| formula | system | method | remark | result |
|---|---|---|---|---|
| a free-standing (111) film of 8 cation layers cut from polar orthorhombic (Pca21) HfO2 | polar axis c, bare | r2SCAN+rVV10 | not checked against measurements | mean cation Bader charge in cation layer 7 (counted from the polarization's positive face) 2.67 e; mean cation Bader charge in cation layer 8 (counted from the polarization's positive face) 2.64 e |
| substrate-free ZrO₂ film with a thickness of 8 cation layers, cut parallel to the (101) plane of the polar Pca21 crystal | P along c, adsorption of 1 OH⁻ on the P+ surface and 1 H⁺ on the P− surface per 37 Å² | r2SCAN+rVV10 | not checked against measurements | mean cation Bader charge in cation layer 7 (counted from the polarization's positive face) 2.68 e; mean cation Bader charge in cation layer 8 (counted from the polarization's positive face) 2.61 e |
| free-standing (011) slab of monoclinic (P21/c) Hf₀.₅Zr₀.₅O₂ with 8 cation layers | 3 H₂O adsorbed on each side of the slab per 38 Å² cell, alternating Hf and Zr cation planes | r2SCAN+rVV10 | not checked against measurements; sensitive to the arrangement of H | mean cation Bader charge in cation layer 7 (counted from the face with the higher vacuum level) 2.66 e; mean cation Bader charge in cation layer 8 (counted from the face with the higher vacuum level) 2.69 e |